Calculated properties

At the r²SCAN level, orthorhombic Cu₃PtY₂ (Pmm2) (remark: metallic, and in good metals electrons carry most of the heat) shows a bulk-to-shear modulus ratio of 4.78, a longitudinal sound velocity of 3.89 km s⁻¹, a transverse speed of sound of 1.57 km s⁻¹, an average elastic wave velocity v_m of 1.78 km s⁻¹, a Debye characteristic temperature of 200 K and a κ_L,min of 0.55 W/m-K.